A surface O atom (bonded to H and Si, and to Al of the adsorbate; 0.1 Å below the adsorbate-free surface's top heavy atom) beside the adsorbed product of the step O-AlMe2* + H2O → O-AlMe(OH)* + CH4 (earlier: AlMe3 monomer binds at O-H and loses Me as CH4) on α-cristobalite SiO2(101) surface with 4.9 single silanol groups per nm² (coverage 0.61 per nm²) was studied in HSE06 ΔSCF on r2SCAN+rVV10 geometries (remark: its lab check passed, but had no case like this; the product may have lower forms), where its core-level O 1s binding energy (from the vacuum level of the adsorbate-free surface, calibrated to one measured line) equals 540.02 eV and its core-level O 1s binding-energy shift (relative to the substrate's own line) equals 2.07 eV. A surface O atom (bonded to 2 Hf, and to C of the adsorbate; 0.4 Å below the adsorbate-free surface's top heavy atom) beside reacted CF2 (split into CHF (with H from the slab, on O) and F (on Hf)) on hydroxylated monoclinic HfO2(-111), with 2.3 terminal OH and 2.3 bridging OH per nm² (coverage 0.76 per nm²) was studied in r2SCAN ΔSCF on r2SCAN+rVV10 geometries (remark: its lab check passed, but had no case like this; other products may be lower; less sure, as electrons probably drifted into a level that the hole pulls down), where its core-level O 1s binding energy (from the vacuum level of the adsorbate-free surface, calibrated to one measured line) equals 538.94 eV, its core-level O 1s binding-energy shift (relative to the substrate's own line) equals 3.74 eV and its final-state (screening) part of the O 1s shift (relative to the substrate's own line) equals 1.37 eV.